[rev-vdW-DF2] AlN(10-10), with one NH2 on each top Al and one H on each top N, band of the Al-N stretch of NH2 bonded to Al and Hf (mixed with the antisymmetric Al-N stretch of NH bonded to three Al; one mode per cell) at the reacting site after the step N-H* + HfCl4 → N-HfCl3* + HCl, 0.9 nm² cell (remark: the product may have lower forms): harmonic wavenumber = 607 cm-1
[r2SCAN+rVV10] low-cristobalite SiO₂(101) (single-silanol coverage: 4.9 nm⁻²), band of the skeletal bend at O bonded to C and Ru (mixed with the skeletal bend at Ru bonded to four O; one mode per cell) at the reacting site after the step O-Ru(C5H5)* + HCOOH → O-Ru(O2CH)* + CpH (earlier: RuCp2 binds at O-H and loses Cp as CpH), slab model with a cell area of 1.6 nm² (remark: such values missed their lab check in r2SCAN+rVV10; the product may have lower forms): harmonic wavenumber = 802 cm-1, harmonic wavenumber with D in place of H = 793 cm-1
[r2SCAN+rVV10] bare Mo(110), band of the antisymmetric deformation of CH3 bonded to three Mo (2 modes per cell) at the reacting site after the step AlMe3 → AlMe2* + Me*, 1.1 nm² cell (remark: such values missed their lab check in r2SCAN+rVV10; the product may have lower forms): harmonic wavenumber (intensity-weighted mean) = 1310 cm-1, harmonic wavenumber with D in place of H = 957 cm-1
[HSE06 at r2SCAN's lattice] diamond (C), Cᵢ-Ge_{C}, charge -2, Cs symmetry, local vibrational mode: the highest of 5 found about its light atoms, mainly a stretch of C-C (remark: the defect has a further local mode, which wasn't calculated): harmonic wavenumber = 1869 cm-1